DFT results

Compound  Symmetry  System  Method  Remark  e²qQ/h for ¹⁷O [MHz]  Integrated spin magnetization in the atom's Voronoi volume [electrons]
monoclinic HfO2  P21/c  S on O's site next to interstitial H, charge 0, spin 1/2, on the O site with 3 Hf at a mean 2.08 Å, about C1 symmetry, nucleus: O with 3 Hf at 2.08 to 2.12 Å, 4.16 Å from the atom with the most spin  r2SCAN on HSE06 geometries  this charge is never the stable one  -1.18  0.030
sapphire (aluminum(III) oxide)  -  defect pair of Al-site Ca and Al-site Si, charge +1, spin 1/2, about C1 symmetry, nucleus: O with 4 Al at 1.87 to 2.18 Å and 1 O at 2.12 Å, with the most spin  r2SCAN on HSE06 geometries  -  -7.43  0.451
monoclinic zirconium(IV) oxide  -  Zr-site Pt, charge +1, spin 1/2, about C1 symmetry, nucleus: O with 3 Zr at 2.03 to 2.18 Å, 3.01 Å from the atom with the most spin  r2SCAN on HSE06 geometries  -  -0.88  0.018